Calculated properties

Al₈NP₇ (space group P4̄m2) by HSE06 → theoretical max. energy gap near EF 1.597 eV, theoretical energy gap between occupied and unoccupied states 1.597 eV
Sc4ZrTi3Co8 (space group Pm-3m) by PBEsol (remark: doubtful) → DOS near EF (about ±0.4 eV) 0.864 states/eV per atom, spin polarization near the Fermi level 4.05 %, largest local magnetic moment (spin contribution) 0.392 μ_B
NbV4W5 (space group P4/mmm), (110) surface, 4.4 Å film by r²SCAN → specific surface energy 3.09 J m-2
(100)-oriented Ag₂GeS₃ surface (space group Imm2), slab thickness = 7.6 Å by HSE06 → E_vac − E_CBM 3.95 eV
PdPt₂Ni₅ (space group Cmmm) by r²SCAN → magnetization M 0.65 μB/atom
W₂SeTe₃ (space group Cm), two-dimensional (2D) nanosheet, N = 4 layers by HSE06 → theoretical min. direct gap 0.794 eV
Sb₆Se₆TeS₂ (space group Cm) by MACE-MPA-0+D3(BJ) (machine-learned potential) → E_form -0.29 eV/atom
AgC₄N₃ (space group Ima2) by HISS → theoretical max. energy gap near EF 5.268 eV, theoretical energy gap between occupied and unoccupied states 5.268 eV
Zr₄FeGa (space group P4/mcc) by MACE-MPA-0 (machine-learned potential) (remark: without LO-TO splitting) → highest-frequency Γ mode without LO–TO splitting 241 cm^-1
La8Sb2Te4SeS (space group C2/m) by LDA → DOS near EF (about ±0.4 eV) 0.581 states/eV per atom
Pd₃Ag₁₃ (space group Amm2), Zn dopant on a Pd site (next to 11 Ag and 1 Pd), 1/6 substitution by LDA (remark: doubtful: it includes the strain energy of another functional's geometry) → ΔE_sub -0.06 eV
WAl₄ (space group Cm) by r²SCAN → cell length a 5.242 Å, b 17.69 Å, unit-cell parameter c 5.201 Å
cubic BaZrO₃ (space group Pm3̄m), Cr dopant on a Zr site, 1/8 substitution by r²SCAN → cell spin magnetic moment 2 μ_B, largest local magnetic moment (spin contribution) 1.950 μ_B
InAlAsSb (space group Pmn21), (110) surface, 3.7 Å film by PBEsol → E_vac − E_CBM 3.65 eV
ScAlTiO₅ (space group Cmc2₁), P dopant on an O site (site 1 of 5), 1/30 substitution by HSE06 → mean distance between the dopant and its 4 nearest neighbours 2.556 Å, per-atom volume change ΔV/V0 0.585 %
Hf₄Nb₂C₃N₃ (space group P2/m), neutral Nb-site vacancy (next to 4 C and 2 N), 24-atom supercell by MS0 → DOS near EF (about ±0.4 eV) 0.202 states/eV per atom